crystal & symmetry & case & theory & remark & result & expt. \\
\hline
TaNb3C4 & Pm-3m & - & PBEsol & doubtful & DOS within ~0.4 eV of E$_{F}$ 0.351 states/eV per atom & - \\
L12 PdAu$_{3}$ & Pm$\bar{3}$m & - & r2SCAN & - & incompressibility 160 GPa & - \\
naquite (FeSi) & - & neutral $\mathrm{Li_{i}}$, supercell of 32 atoms, under silicon-rich conditions & MACE-MPA-0+D3(BJ) (machine-learned potential) & - & formation enthalpy 3.15 eV & - \\
2H-WS$_{2}$ & P6$_{3}$/mmc & 2D sheet, 2-layer & rev-vdW-DF2 & - & mean nearest-neighbor separation 2.417 angstrom; z$_{max}$ − z$_{min}$ of the atomic positions 9.385 angstrom; average interlayer spacing 6.229 angstrom & - \\
SiC(010) surface & Cm & d$_{slab}$ = 7.2 Å & PBEsol & - & mean nearest-neighbor separation 1.717 angstrom; slab thickness d between the centres of the outermost atoms 7.208 angstrom; minimum nearest-neighbour distance 1.405 angstrom & - \\
Ga$_{4}$Sb$_{3}$As & P$\bar{4}$3m & - & PET-OMat-S (machine-learned potential) & - & G$_{H}$ 29.89 GPa; Young's modulus (Voigt–Reuss–Hill average) 74.05 GPa; alloy formation enthalpy from the F$\bar{4}$3m parent compounds GaSb and GaAs 17.33 meV per atom; Voigt-Reuss-Hill Poisson ratio ν$_{VRH}$ 0.239; calculated Vickers hardness (empirical relation) 4.514 GPa; aggregate compressional wave velocity V$_{P}$ 4.071 km/s & - \\
Fe$_{4}$Co(100) surface & C2/m & d$_{slab}$ = 10.5 Å & PBEsol & doubtful & surface energy γ 3.62 J/m^2 & - \\
CdZnSSe & R3m & - & PBEsol & - & average volume per atom 23.6 Å³ per atom & - \\
tetragonal ZrOS & P4/nmm & (100) surface, 9.0 Å film & r2SCAN+D3(BJ) & - & CBM depth below vacuum 4.22 eV & - \\
InAlAsSb & P3m1 & $\mathrm{Ge_{Sb}}$, site fraction 1/9 & LDA & - & substitutional energy 0.20 eV & - \\
BaSrSi$_{4}$ & P$\bar{3}$m1 & $\mathrm{Bi_{Si}}$ (site 1 of 2), site fraction 1/16 & MACE-MPA-0 (machine-learned potential) & - & substitutional energy 0.62 eV & - \\
GeSb$_{2}$Te$_{4}$ & R3m & - & rev-vdW-DF2 & - & a-axis length 4.283 angstrom; lattice constant c 41.23 angstrom; mass per unit volume 6.288 g cm⁻³; mean nearest-neighbor separation 2.993 angstrom; average interlayer spacing 13.74 angstrom & GeSb2Te4 (stable, layered, R-3m): density = 6.467 g/cm³ (calculated from lattice parameters) \\
NiIrSi2 & Pmn21 & (100) surface, 6.9 Å film & MACE-MPA-0 (machine-learned potential) & - & surface energy γ 1.89 J/m^2 & - \\
TiWCu & P3m1 & - & PBEsol & - & DOS within ~0.4 eV of E$_{F}$ 1.085 states/eV per atom & - \\
ScCuTe2 & P3m1 & - & PBE & - & ΔH$_{f}$ -0.76 eV atom⁻¹ & - \\
CdZrN$_{2}$ & R$\bar{3}$m & $\mathrm{S_{N}}$, site fraction 1/14 & PBE & - & calculated maximum bandgap in the neighbourhood of the Fermi energy 1.811 eV; calculated E$_{LUMO}$ − E$_{HOMO}$ 0.000 eV & - \\